Calculated properties

## AuCu3-type ScIn₃
DFT-r2SCAN results
bulk modulus B_0: 64 GPa